cubic PtP2(100) on a tetragonal ZnSiAs2(100) substrate by r²SCAN+rVV10 -> work of separation (WoS) 1.14 J m⁻², minimum interfacial distance 2.41 angstrom, interface dipole potential 0.472 eV
CdGa2SnAs4 (I-4) by r²SCAN -> calculated min. direct gap 0.15 eV, calculated E_g (with SOC) 0.05 eV
MgCu2-type HfMo2(110) on a Mn5Si3-type Ti5Si3(10-11) substrate, fit 3 by r²SCAN+rVV10 -> work of separation (WoS) 4.60 J m⁻², minimum interfacial distance 2.46 angstrom, work function difference (HfMo2 minus Ti5Si3) 0.253 eV
Cmcm CaSO4(010) on R-3c AlF3(01-12) by r²SCAN+rVV10 with HSE06 band edges -> valence band lineup (CaSO4 measured from AlF3) 2.97 eV, conduction band lineup (CaSO4 measured from AlF3) 0.446 eV